| compound | case | theory | remark | result |
|---|---|---|---|---|
| pristine monoclinic HfO₂(1̄11) | N atom (bonded to H, C and Si, and to Hf of the surface; donating an H bond to O; one of 2 alike) of intact adsorbed SiH2(NHtBu)2, coverage 0.76 per nm² | HSE06 ΔSCF on r2SCAN+rVV10 geometries | not checked against measurements; at best metastable, as a reacted form is lower | core-level N 1s binding-energy shift (relative to N bonded to H, C and Si in gaseous SiH2(NHtBu)2) -0.09 eV |
| clean Ir(111) surface | N atom (in NH; bonded to H, and to 3 Ir of the surface) of the adsorbed product of the step NH2* → NH* + H* (earlier: NH2 is adsorbed alone), coverage 0.98 per nm² | RPBE ΔSCF on r2SCAN+rVV10 geometries | not checked against measurements; the product may have lower forms | core-level N 1s binding-energy shift (relative to N bonded to 3 H in gaseous NH3, after adding the adsorbate-free surface's work function) -1.92 eV |
| nitrided SiO₂/4H-SiC(112̄0) | N atom (bonded to 1 C at 1.56 Å and 2 Si at 1.77 to 1.80 Å; bonded to the added C; 1.1 Å into the 4H-SiC from the interface) at C on Si's site (charge 0; 2.3 Å into the 4H-SiC from the interface) in a stack | HSE06 ΔSCF | atoms' shifts narrowly missed their lab check; one small model of the interface | core-level N 1s binding-energy shift (relative to the same atom without the defect) 0.38 eV |
| clean wz-ZnO(101̄0) surface | N atom (in C4H10N; bonded to 2 C, and to 2 Zn of the surface) of the adsorbed product of the step SiH2(NEt2)2 → SiH2(NEt2)* + NEt2*, coverage 0.75 per nm² | PBEsol ΔSCF on r2SCAN+rVV10 geometries | not checked against measurements; the product may have lower forms | core-level N 1s binding-energy shift (relative to N bonded to 2 C and Si in gaseous SiH2(NEt2)2) -0.36 eV |